DFT results

Calculations on SiF4 adsorbed at the bare (110) facet of GaAs (coverage 0.74 × 10¹⁴ cm⁻², molecular state) with HSE06-D3//r2SCAN+rVV10 (remark: the same calculation in r2SCAN+rVV10 missed its lab check) yield an adsorption energy (negative if bound) of -0.41 eV.
Calculations on HCOOH on Ir(111) with 3.9 preadsorbed CO per nm² (in-plane cell area 1.03 nm²) with optB88-vdW//rev-vdW-DF2 (remark: the same calculation in rev-vdW-DF2 missed its lab check on clean surfaces) yield an adsorption energy (negative if bound) of -0.70 eV and a change in adsorption energy from the clean surface (positive if weaker) of 0.05 eV.
Calculations on Al(iPr-amd)(C2H5)2 adsorbed on Al-terminated NiAl(100) (iPr-amd: N,N'-diisopropylacetamidinate) with RPBE//rev-vdW-DF2 (remark: the same calculation in rev-vdW-DF2 missed its lab check; a bond is so stretched that an adsorbate may be little more than its pieces) yield an adsorption energy (negative if bound) of 0.55 eV and a formation energy (against Al(s), CH4(g), NH3(g) and H2(g)) of 11.11 eV.
Calculations on Al(N(CH3)2)F2 adsorbed on Al/Ru-terminated RuAl(110) with r2SCAN+rVV10//rev-vdW-DF2 (remark: the same calculation in rev-vdW-DF2 missed its lab check; the slab's lower magnetic state isn't used) yield an adsorption energy (negative if bound) of -2.60 eV and a formation energy (against Al(s), CH4(g), NH3(g), HF(g) and H2(g)) of -3.39 eV.
With rev-vdW-DF2//r2SCAN+rVV10, we obtain for CF2 adsorbed on AlN(0001), with OH on three in four of the top Al atoms and H2O on the rest (coverage 1.00 per nm², intact) (remark: not checked against measurements; the slab has an unscreened polarization field; the surface is metastable, as it has a lower form; at best metastable, as a reacted form is lower in r2SCAN+rVV10) an adsorption energy (negative if bound) of -0.37 eV.
With rev-vdW-DF2, we obtain for SiHCl3 on Si-terminated MnP-type RhSi(011) (cell axes b < a < c) pre-covered with 7.6 Cl/nm² (in-plane cell area 1.58 nm²) (remark: this method missed its lab check on clean surfaces) an adsorption energy (negative if bound) of -0.32 eV.
Calculations on HCN adsorbed on Rh(100) with rev-vdW-DF2 (remark: this method missed its lab check) yield an adsorption energy (negative if bound) of -2.20 eV and a formation energy (against CH4(g), NH3(g) and H2(g)) of 1.01 eV.
With r2SCAN+rVV10, we obtain for SiH2(NEt2)2 adsorbed on fluorinated β-Ga2O3(010), with 2.9 terminal F and 8.7 bridging F per nm² (coverage 0.49 × 10¹⁴ cm⁻², molecular state) (remark: not checked against measurements; the surface is metastable, as it has a lower form) an adsorption energy (negative if bound) of -2.37 eV.
Calculations on Mo(CH2CHCHCH2)3 adsorbed on Mo(110) with an H precoverage of 11.4 nm⁻² (in-plane cell area 1.75 nm²) with optB88-vdW//rev-vdW-DF2 (remark: the same calculation in rev-vdW-DF2 missed its lab check on clean surfaces) yield an adsorption energy (negative if bound) of -2.72 eV.
With rev-vdW-DF2//r2SCAN+rVV10, we obtain for CH4 adsorbed on bare Si(111), with adatoms and rest atoms (2×2) (coverage 0.65 per nm², intact) (remark: the same calculation in r2SCAN+rVV10 missed its lab check) an adsorption energy (negative if bound) of -0.19 eV.
With rev-vdW-DF2, we obtain for N2O on Ru(0001) with 2.9 preadsorbed CH2CHCH2 per nm² (in-plane cell area 1.02 nm²) (remark: this method missed its lab check on clean surfaces) an adsorption energy (negative if bound) of -1.56 eV.
Calculations on SiH(NMe2)3 adsorbed on hydroxylated monoclinic HfO2(001), with 7.6 bridging OH per nm² (coverage 0.95 × 10¹⁴ cm⁻², molecular state) with rev-vdW-DF2//r2SCAN+rVV10 (remark: not checked against measurements) yield an adsorption energy (negative if bound) of -0.92 eV.